First-principles data

Task: estimate the RPBE on rescaled r2SCAN geometries result for an interstitial oxygen atom paired with a substitutional sulfur atom on the molybdenum site in cubic Mo in Im-3m, #229 (supercell, N_sites = 108) (remark: not checked against measurements; the interaction reaches far, so further shells and periodic images may matter; only an order of magnitude, with no vibrational entropy).
Answer: base-10 logarithm of the mass-action constant for pair formation at 100 °C (dilute solution, concentrations per host atom) 22.5 and base-10 logarithm of the mass-action constant for pair formation at 400 °C (dilute solution, concentrations per host atom) 12.3

Task: estimate the PBEsol on r2SCAN geometries result for a Ni-on-Si substitution (Ni(Si)) in hexagonal NbSi2 in P6_222, #180 (chemical potentials bounded by the elemental phases or spontaneous vacancy formation, competing compounds not considered) (remark: not checked against measurements).
Answer: solution energy of Ni under Nb-rich conditions, relative to bulk Ni 0.09 eV and solution energy of Ni under Si-rich conditions, relative to bulk Ni 1.08 eV

Q: What does DLPNO-CCSD(T)/CBS//B3LYP-D4 plus ωB97M-V/SMD solvation give for the aqueous oxidation of the Si-H bond of Si(SiH3)3-H (a cluster model of silicon) by HO2⁻ (2 further explicit waters, etchant at 1 mol/L, multistep oxidation) (remark: this method missed its lab check)?
A: The free energy of the pre-reaction complex with respect to the isolated reactants at 25 °C is 33.4 kJ/mol, the G_rel of the 1st TS (forming Si–O bond, 25 °C, zero at separated reactants) is 40.9 kJ/mol, the ΔG_IM relative to the sum of the isolated reactants (adduct intermediate, T = 25 °C) is 35.9 kJ/mol, the free energy of the second transition state (H–O bond forming, Si–H and O–O bonds breaking, hydrogen transfer) with respect to the isolated reactants at 25 °C is 83.5 kJ/mol and the Gibbs free energy of the product complex relative to the separated reactants at 25 °C is -415.5 kJ/mol.

Task: estimate the B3LYP-D4/C-PCM result for the aqueous cleavage of the Si-N bond of SiF3-N(SiH3)2 (a cluster model of silicon nitride) by F⁻ (6 further explicit waters, etchant at 1 mol/L, associative path) (remark: this method missed its lab check; ωB97M-V's Si-N barriers are far below those from measured etch rates).
Answer: free-energy increase ΔG at 25 °C between the two states identified by ωB97M-V as setting the barrier 45.5 kJ/mol

Task: estimate the LAK on r2SCAN geometries result for a Zn atom (bonded to 4 O at 1.87 to 2.38 Å) in amorphous Ga-Zn oxide (Ga:Zn = 1:5) (defect-free, quenched sample 7) (remark: such values missed their lab check; a learned potential made the glass).
Answer: electric quadrupole interaction constant C_Q(⁶⁷Zn) 43.0 MHz

Q: What does transition-state theory on r2SCAN+rVV10 give for the reaction NH3 → NH2* + H* (dissociative adsorption) on clean Cu(110) (1.08 nm² slab cell) (remark: this method missed its lab check on barriers)?
A: The log10 of the number of barrier crossings per second per free site from the gas at 1 Torr, 300 °C is -0.2, the log10 of the number of barrier crossings per second per free site from the gas at 1 Torr, 400 °C is 0.3, the common logarithm of the rate constant in s⁻¹ for the adsorbed reactant to cross the barrier at 100 °C is -4.8, the common logarithm of the rate constant in s⁻¹ for the adsorbed reactant to cross the barrier at 200 °C is -1.3, the common logarithm of the rate constant in s⁻¹ for the adsorbed reactant to cross the barrier at 300 °C is 1.1 and the common logarithm of the rate constant in s⁻¹ for the adsorbed reactant to cross the barrier at 400 °C is 2.7.

Task: estimate the DD-PBE0 on HSE06 geometries result for a F-on-N substitution adjacent to an As-on-N substitution (F(N)–As(N)) in wurtzite GaN (charge +1, spin 1/2, about C1 symmetry, nucleus: Ga with 2 N at 1.92 Å and 1 As at 2.28 Å, with the most spin) (remark: this charge is never the stable one; the isotropic part lacks core polarization).
Answer: gallium-69 contact hyperfine constant 1266 MHz and b(⁶⁹Ga) (axial hf term, A∥ = a + 2b) 83.8 MHz

Task: estimate the PBEsol on r2SCAN+rVV10 geometries result for (001)-oriented polar orthorhombic HfO2 (space group Pca2_1) between short-circuited titanium-terminated TiN(111) electrodes (8 cation planes thick, rock-salt TiN strained to fit the film, abrupt single-domain model, polarization counted from cubic fluorite, with 1/2 O removed for each outermost cation at its top interface, polarized toward the top interface) (remark: not checked against measurements; includes any change in the interface's reconstruction).
Answer: ΔE vs. stoichiometric interface (ref. O2, 0 K, no correction) 5.23 eV per O removed

Task: estimate the r2SCAN molecular dynamics result for one impact of a neutral 25 eV Cl atom on fluorinated m-HfO2(-111) slab with F coverage of 18.3 nm⁻² (impinging along the normal, aimed 0.1 Å from the highest Hf, with the line 0.54 Å from an F atom 1.8 Å over the top and 0.10 Å from an Hf atom in the top level, surface at 0 K, depths below the host's highest atom (above it negative)) (remark: one trajectory, not a mean).
Answer: kinetic energy of the substrate at t = 35 fs 11.24 eV, kinetic energy of the substrate at t = 48.3 fs 14.74 eV, kinetic energy of the substrate at t = 79.5 fs 11.43 eV, kinetic energy of the substrate at t = 123.1 fs 6.11 eV, kinetic energy of the substrate at t = 149 fs 5.61 eV and kinetic energy of the substrate at t = 221 fs 6.12 eV

Q: What does r2SCAN+rVV10 give for rutile TiO2 with 1 Ti replaced by P and 1 O by N in a supercell of 16 formula units (most stable of the configurations tested, unstressed, monoclinic Cm) (remark: not checked against measurements; the rutile cell is partly reconstructed; the rutile cell can't hold a distortion that may lower it)?
A: The average length of the bonds to titanium is 1.941 Å, the shortest Ti bond length is 1.786 Å, the ECoN(Ti) is 5.5, the largest titanium shift from the ideal position is 0.27 Å, the average length of the bonds to phosphorus is 1.571 Å and the shortest P bond length is 1.556 Å.

Task: estimate the ωB97M-V/SMD//B3LYP-D4 result for the first intermediate in the aqueous cleavage of the B-N bond of B(NH2)2-NHB(NH2)2 (a cluster model of boron nitride) by F⁻ (3 further explicit waters, etchant at 1 mol/L, associative path; at this point: adduct).
Answer: bond order (Wiberg) of the B–N linkage to the departing fragment 0.81, intrinsic atomic orbital (IAO) charge on the B center 0.80 e, leaving-nitrogen IAO charge -0.87 e and Wiberg index of the B–F bond just formed 0.62

Task: estimate the r2SCAN+rVV10 result for a 5-atom Fe cluster on the bare TiC(100) surface (lowest in energy among the flat-lying isomers) (remark: its magnetic state differs between methods).
Answer: minimum intra-cluster Fe-Fe bond length 2.30 Å, distance to the nearest surface C atom 1.87 Å, total Bader charge of the cluster 0.91 e, μ_spin(cluster), Hirshfeld 15.5 Bohr magnetons and energy to detach the cluster from the support with its shape held frozen (positive if bound) 10.77 eV

Task: estimate the r2SCAN result for a C-on-O substitution (C(O)) in rock-salt MgO (total magnetic moment 1 μB for q = +3 and 2 μB for q = +2, metastable configuration at q = +2) (remark: it has rearranged away from the named sites; one charge is never the lowest (negative U); a lower electronic state was found; such barriers missed their lab check, and real ones can be far lower).
Answer: electron capture barrier from Marcus theory (initial charge state +3) 0.18 eV, classical hole capture barrier at charge +2 from the configuration coordinate diagram 0.62 eV and E_b (Marcus), hole capture, q = +2 0.48 eV

Task: estimate the r2SCAN result for an O atom (bonded to 2 In and 1 Ga; 3.14 Å from the defect) at an O vacancy with one H 3.7 Å away (charge -1; as H on metal; the missing O was bonded to 1 In, 1 Ga and 2 Zn; the metals nearest to the vacant site are Zn at 1.6 Å, In at 2.0 Å, In at 2.2 Å, Zn at 2.3 Å and Ga at 3.0 Å) in non-crystalline In–Ga–Zn oxide with [In]:[Ga]:[Zn] = 4:2:3 (remark: such values missed their lab check; a learned potential made the glass; it may ionize in a larger cell; metals trap two of the electrons, and in HSE06 such forms are almost never as stable as charge +1).
Answer: electric quadrupole coupling constant C_Q of the O-17 nucleus 5.82 MHz and η_Q 0.37

Q: What does r2SCAN-D4//ωB97X-D3(BJ) give for the gas-phase ion-pair formation e⁻ + MgCl(NEtMe) → MgCl⁻ + NEtMe⁺ (rearranged) + e⁻ (remark: not checked against measurements)?
A: The thermochemical reaction threshold ΔE(0 K) is 6.65 eV.

Q: What does harmonic transition-state theory on r2SCAN+rVV10//rev-vdW-DF2 give for the reaction Ni(iPr-dad)2* → Ni(CH3CH(CH3)NCHCHNC(CH3)CH3)(iPr-dad)* + H* on Ni/Si-terminated NiSi(111) precovered with 7.8 Ni per nm² (1.54 nm² cell, iPr-dad: 1,4-diisopropyl-1,4-diazabutadiene) (remark: the same calculation in rev-vdW-DF2 missed its lab check on clean surfaces' barriers; the barrier may be too high, as the path starts above the reactants' lowest state; may be too fast, as any rise to the separated fragments isn't counted)?
A: The log10 of the forward rate coefficient in s⁻¹ at 200 °C is 2.1, the log10 of the forward rate coefficient in s⁻¹ at 300 °C is 4.1, the log10 of the forward rate coefficient in s⁻¹ at 400 °C is 5.5 and the log10 of the reactive sticking probability at 300 °C is 0.0.

Task: estimate the r2SCAN-D4/SMD//B3LYP-D4 result for the aqueous cleavage of the Ge-Si bond of GeH2-Si on an edge of a ten-atom cage cut from silicon and capped with H, as on a (100) face, with Si elsewhere (a cluster model of SiGe) by water (3 additional explicit water molecules, pure water, direct pathway without an adduct) (remark: this method missed its lab check; no saddle was found, so a constrained structure stands in for it).
Answer: free energy of activation for step 1 (Ge-Si bond rupture with Ge-O bond formation) relative to the separate reactants at 25 °C 177.6 kJ/mol

Q: What does r2SCAN give for Re migration by the interstitial mechanism in IrO2 in P42/mnm?
A: The Bader charge of Re in the lowest-energy configuration is 2.33 e, the magnetic moment of the rhenium atom in the minimum-energy configuration is 0.74 Bohr magnetons, the defect-induced volume change upon relaxation, lowest-energy state is 15.7 Å³, the nearest rhenium-oxygen separation in the lowest-energy state is 1.88 Å and the nearest rhenium-iridium separation in the lowest-energy state is 2.41 Å.

Q: What does ωB97X-D3(BJ) give for the homogeneous gas-phase silylation step RuOF4 + Si2Cl6 → RuO(SiCl3)F3 + SiCl3F?
A: The Ru–F bond distance (reacting bond, first reactant) is 1.83 Å, the Mayer bond order of the reacting Ru-F bond in the first reactant is 0.83, the first reactant's Hirshfeld charge on ruthenium is 1.00 e, the reacting Si–Si bond distance in reactant 2 is 2.31 Å, the Mayer bond order of the reacting Si–Si bond in the second reactant is 0.90 and the q_Hirshfeld(Si) at the reaction site in reactant 2 is 0.24 e.

Q: What does transition-state theory on r2SCAN+rVV10 give for the reaction Si-C + H2 → Si-H + H-C of one molecule with one Si-C bond in Si46N32C26H28 model of a-SiCN:H at 21 at% H (representative scissile bond of 1.91 Å, attacked Si center bearing 2 N and 2 C, departing C bearing 1 H and 3 Si, angled 97°, 112° and 127° from that bond) (remark: not checked against measurements; the glass is a bond-switching model; other bonds change too; this glass's gap and easiest reactions may be those of defects; may be several orders of magnitude too high; no tunnelling or back reaction)?
A: The lg k at 25 °C (rate constant k in s⁻¹, reactant molecule already beside the bond) is -36.3 and the log10 per-bond rate (s⁻¹, equilibrated with 1 bar of gas, 25 °C) is -40.1.

Q: What does r2SCAN give for an O atom (bonded to 2 In and 2 Zn; 2.96 Å from the defect) at interstitial H (charge -1; as H on metal; nearest metals In at 1.9 Å, In at 2.0 Å, In at 2.2 Å, In at 3.0 Å and Zn at 3.3 Å) in In-Zn-O in the amorphous phase (In:Zn at. ratio 2:1) (remark: such values missed their lab check; a learned potential made the glass; usually not the lowest form at this charge; includes a lasting rearrangement of the glass)?
A: The electric quadrupole coupling constant C_Q of the O-17 nucleus is -2.43 MHz and the η_Q is 0.56.

Q: What does r2SCAN+rVV10 give for titanium-doped ZrO2 in the polar Pca2_1 phase, Ti on 12.5% of cation sites (uniform switching with polar-spacer interchange, (001) film, ε_biax = 0%, one quasirandom Zr28Ti4O64 cell) (remark: not checked against measurements)?
A: The ferroelectric switching barrier is 29.5 meV per formula unit, the ΔE(reversed − initial), same dopant site occupancy is -0.4 meV per formula unit and the P_s along c (ΔP/2) is 49.5 μC/cm2.

Task: estimate the HSE06 result for an O atom (bonded to 1 Si at 1.57 Å and 1 Hf at 2.10 Å with an angle of 139°; 2.6 Å from the defect's centre; 1.8 Å into the amorphous SiO2 from the SiO2/HfO2 interface nearest the channel's lower face) at interstitial H (charge -1; 2.0 Å into the amorphous SiO2 from the Si0.75Ge0.25/SiO2 interface at the channel's lower face) in a stack of HfO2/SiO2 on Si0.75Ge0.25(001) strained to Si (remark: one small model of the interface; the alloy is an ordered stand-in; atoms move off their sites).
Answer: ground-state O partial charge from intrinsic atomic orbitals -0.90 e

Q: What does HSE06 ΔSCF on r2SCAN+rVV10 geometries give for a Cu atom (in CHCuO2; bonded to 2 O and C, and to 2 O of the surface) of the adsorbed product of the step O-Cu(hfac)* + HCOOH → O-Cu(O2CH)* + Hhfac (earlier: Cu(hfac)2 binds at O-H and loses hfac as Hhfac) on α-cristobalite SiO2(101) with 4.9 single silanols per nm² (coverage 0.61 per nm²) (remark: not checked against measurements; the product may have lower forms; less sure, as electrons probably drifted into a level that the hole pulls down; about the mean of a spin-split line; less sure for a transition metal in a compound)?
A: The core-level Cu 2p3/2 binding-energy shift (relative to Cu bonded to 2 O and 2 C in gaseous Cu(hfac)(vtms)) is 1.03 eV.